DFT-PBEsol run on ScCu₂O₄ in C2/c, Mg at the Sc position (MgSc), 1 of 4 replaced (remark: doubtful: it relaxed to a cell whose proportions differ from the given one's by over 8%) finished: density of states within about 0.4 eV of the Fermi level = 0.431 states/eV per atom, spin polarisation near the Fermi level = 11.38 %, net spin moment of the cell = 1.362 μB, largest spin moment on one atom = 0.209 μB